compound; symmetry; system; functional; remark; result; experiment
(111) MnP-type nickel monosilicide surface; Pnma, No. 62; no spin; DFT-r2SCAN; -; E_surf 1.8 J/m²; -
CoSn2; C2/m; (112) surface; DFT-r2SCAN; -; E_surf 0.9 J/m²; -
wurtzite-stannite copper zinc germanium sulfide; -; -; DFT-r2SCAN; -; high-frequency dielectric constant ε_∞ (r2SCAN) 7.74; Cu2ZnGeS4 (phase not stated): electronic permittivity 6.3 (Sellmeier extrapolation to infinite wavelength, spectroscopic ellipsometry)
ZnInPS; R3m; -; DFT-HSE06; -; ΔH_f -0.6 eV/atom; -
Sc16MgAl47; I4/mmm; -; DFT-r2SCAN; -; ΔH_f -0.5 eV/atom; -
Tc3CoRu9; Pm; (10-3) surface; DFT-r2SCAN; -; E_surf 2.6 J/m²; -
Pb₂Rb₂Te₃; I2₁3, No. 199; -; r2SCAN+rVV10; with most of the surface rearranged; "Wulff shape flatness 1; crystal elongation from the Wulff construction 1; equilibrium morphology sphericity 0.971; formation energy ΔE_f for a 5 nm crystallite -0.691 eV/atom"; -
CuGaTeS; I212121; -; r2SCAN+rVV10; -; cell volume per atom 22 Å³/atom; -
AlGa₁₅N₁₆; Im3̄m, No. 229; -; r2SCANh; -; ΔH_f -0.3 eV/atom; -
(100) CdNa₂S₄Sn surface; I4̄, No. 82; -; DFT-r2SCAN; -; VBM depth below vacuum 6.1 eV; -
AlGa₃P₄; I4̄2m, No. 121; nickel interstitial defect (Niᵢ); the study of a defect in HSE06 (with r2SCAN's lattice and size correction); -; "depth of the defect donor level from the conduction band edge (HSE06 hybrid functional) 1.54 eV; deepest defect level from the nearest band edge (HSE06) 0.74 eV"; -
Ag8CuHg4Ge3O16; P1; -; DFT-r2SCAN; the magnetic order is undecided; magnetic moment 0.0 μ_B/atom; -
La₁₅Mo₈O₄₈Sb; Cm, No. 8; -; DFT-HSE06; -; ΔH_f -2.8 eV/atom; -
rhombohedral LAO; R3̄c, No. 167; -; r2SCAN for the defects, against the other code's G0W0 band edges; -; "p-type doping limit above the G0W0 VBM 1.32 eV; n-type dopability limit E_C − E_F (E_C from one-shot GW) 0.44 eV"; -
(100) CaGe₂Pd₅ surface; I4/mmm, No. 139; -; DFT-r2SCAN; on (100), with the saddle 0.57 eV below the gas; r2SCAN H₂S(g) dissociative chemisorption barrier 0.00 eV; -
(101̄0) Co₄FeTh surface; P6̄m2, No. 187; -; DFT-r2SCAN; -; non-dissociative H₂ adsorption energy with the r2SCAN functional -0.14 eV; -
Bi8CdSnGe6Se20; P3m1; no spin; r2SCAN+rVV10; -; "D_calc 6.89 g/cc; E_coh 3.23 eV/atom"; -
hafnium tungstate (HfW₂O₈); C2/c, No. 15; face: (0 0 1); a search for surface states (r2SCAN); may differ on a face or cut of like energy; "calculated total extent of surface states into the band gap 0.32 eV; calculated intrusion of filled surface bands into the bulk gap 0.32 eV; calculated in-gap extent of unoccupied surface states below the bulk CBM 0.00 eV"; -
CaGa4O7; C2/c; -; DFT-r2SCAN; or more; m_h* along the heaviest direction 50 m_0; -
Bi2SbSe3; P-3m1; -; r2SCAN+rVV10; -; cell volume per atom 30 Å³/atom; -
cadmium metagermanate ilmenite; -; -; r2SCAN+U; -; "rigidity modulus 61 GPa; Young modulus 163 GPa"; -
CrFO; Pmmn, No. 59; -; r2SCAN+U+rVV10; -; energy cost of exfoliation per unit area (ΔE_exf) 26.66 meV Å⁻²; -
(110) Al₃La₂Si surface; Pmm2, No. 25; -; DFT-r2SCAN; -; E_surf 1.1 J/m²; -
Sr3ZnO; Pm-3m; -; DFT-r2SCAN; -; magnetic moment 0.0 μ_B/atom; -